second intermediate in the aqueous cleavage of the Si-H bond of SiH-H on an edge of a ten-atom cage cut from silicon and capped with H, as on a (100) face (a cluster model of silicon) by OH⁻, 3 further explicit waters, etchant at 1 mol/L, associative path; at this point: with the bond broken and a new group on the center / B3LYP-D4/C-PCM / Si-H distance (bond to the leaving group) 3.399 Å / Si-O distance (new bond) 1.658 Å / angle between the new bond and the bond to the leaving group 38 degrees
gaseous GaF3(NCMe), name: (acetonitrile)trifluorogallium / ωB97M-V//ωB97X-D3(BJ) (remark: not checked against measurements) / adiabatic ionization energy 11.75 eV / adiabatic electron affinity 1.10 eV / anion vertical detachment energy 2.93 eV
sapphire (aluminum(III) oxide), substitutional P on the O site, net spin 1 μB at charge +2 and 0 μB at charge +1, in a metastable form at charge +1 / HISS (remark: one charge is never the lowest (negative U); such values missed their lab check) / vertical emission energy if radiative (electron capture at charge +2) 4.42 eV / vertical photoionization energy (electron release from charge +1) 7.58 eV / vertical emission energy if radiative (hole capture at charge +1) 1.87 eV / vertical photoionization energy (hole release from charge +2) 5.02 eV
bare TiN(100), reaction MoOCl4 → MoOCl3* + Cl* at a full inhibitor layer of butanal (bound by butanal → C4H7O* + ½ H2; 5.6 per nm²), less one molecule per cell,, 1.78 nm² cell, gas at 10 Pa / transition-state theory on optB88-vdW//r2SCAN+rVV10 (remark: not checked against measurements; from a constrained structure, not a true saddle; other bonds change too; with estimated vibrations) / log10 of the reverse rate constant in s⁻¹ (400 °C) 12.0
LaAuAl3 (#107), r2SCAN structure / LAK + Boltzmann transport with a constant mean free path (remark: not checked against measurements) / transverse orbital magnetoresistance Δρ/ρ (averaged over three axes, with field times mean free path at 100 T nm) 0.61 % / transverse orbital magnetoresistance Δρ/ρ (averaged over three axes, with field times mean free path at 1000 T nm) 22 % / longitudinal orbital magnetoresistance Δρ/ρ (averaged over three axes, with field times mean free path at 100 T nm) 0.20 % / longitudinal orbital magnetoresistance Δρ/ρ (averaged over three axes, with field times mean free path at 1000 T nm) 7.0 %
gas-phase reaction TiCl3(SH) → TiCl3 + SH / PBE0-D3(BJ) (remark: not checked against measurements) / bond dissociation enthalpy at 298 K 266.1 kJ/mol / reaction entropy at 298 K and 1 bar 142 J/(mol K)
the gas-phase dissociation HfCl2Br2⁺ → HfClBr2⁺ + Cl / ωB97M-V//ωB97X-D3(BJ) (remark: not checked against measurements) / dissociation energy at 0 K 2.33 eV
gas-phase dissociation YH(OMe)2 → YH(OMe) + OCH3 / ωB97M-V//ωB97X-D3(BJ) (remark: not checked against measurements) / bond dissociation energy at 0 K 4.96 eV
cobalt monosilicide (#198), substitutional Ru on the Co site / LAK + defect scattering theory (remark: not checked against measurements; only the initial slope, as a whole at.% may add far less) / residual resistivity in the dilute limit 744 μΩ cm per at.%
quartz (silicon(IV) oxide) (#154), defect pair of H in an interstitial position and substitutional Hf on the Si site, charge +1, C1 symmetry, local vibrational mode: the only one found about its light atoms, mainly a stretch of O-H / DFT-r2SCAN (remark: further local modes may be missing; rough, as the stretch pulls hard on its neighbours) / isotope shift of the harmonic wavenumber (D in place of the defect's H) -879.7 cm-1 / harmonic H/D wavenumber ratio (D in place of the defect's H) 1.371 / isotope shift of the harmonic wavenumber (¹⁸O in place of ¹⁶O at an O 0.99 Å from the defect's H) -10.9 cm-1
polar orthorhombic (Pca21) HfO2 with Al on 6.25% of the cation sites and compensating vacancies on 1.56% of the O sites, (111) film at +1% biaxial strain, one quasi-random Hf30Al2O63 cell / HSE06 on r2SCAN+rVV10 geometries (remark: not checked against measurements) / calculated band gap (counting any defect levels) 5.33 eV
amorphous HfO2 film surface with an areal OH density of 6.7/nm², reaction [I]* + Hf(NMe2)4 → NMe2* + [I]Hf(NMe2)3 (Hf(NMe2)4 = tetrakis(dimethylamido)hafnium) at a full inhibitor layer of iodoethane (bound by EtI → C2H5* + I*; 1.7 per nm²), less one molecule per cell,, 1.19 nm² cell / rev-vdW-DF2//r2SCAN+rVV10 (remark: not checked against measurements; one patch of a glass that a learned potential made; other bonds change too; the separated products may be too high) / reaction energy (from the separated reactants to the separated products) -0.69 eV
amorphous InGaZnO4, In atom (bonded to 5 O; to 6 O without the defect; 2.47 Å from the defect) at an O vacancy holding one H (charge +1; as H on metal; the missing O was bonded to 3 In and 1 Zn; nearest metals Zn at 1.8 Å, In at 2.1 Å, In at 2.4 Å, In at 2.5 Å and Ga at 3.6 Å) / LAK on r2SCAN geometries (remark: such values missed their lab check, which had only other elements; a learned potential made the glass) / quadrupole coupling C_Q of ¹¹⁵In -194 MHz
cation-anion co-doped m-Hf0.5Zr0.5O2 (P21/c), V on 6.25% of cation sites, N on 3.12% of anion sites, stress-free, one quasi-random Hf15Zr15V2O62N2 cell / DFT-r2SCAN (remark: not checked against measurements) / mean optical permittivity 4.89
C (Fd-3m), Al on C's site, in its lowest form at each charge / DFT-HSE06 / relaxation volume (charge 0) 10.0 Å³ / slope of the formation energy with tensile biaxial strain in the (001) plane (charge 0) -519 meV/% / slope of the formation energy with tensile strain under uniaxial stress along [110] (charge 0, minimum over orientations) -286 meV/% / slope of the formation energy with tensile strain under uniaxial stress along [110] (charge 0, maximum over orientations) -227 meV/%
clean Ru(0001), HfCl4 adsorbed on a full inhibitor layer of (dimethylamino)trimethylsilane (bound by SiMe3(NMe2) → SiC5H14N* + ½ H2; 1.9 per nm²), 1.57 nm² cell / rev-vdW-DF2//r2SCAN+rVV10 (remark: not checked against measurements; it binds more strongly between the inhibitors) / molecular adsorption energy (negative if bound) -0.35 eV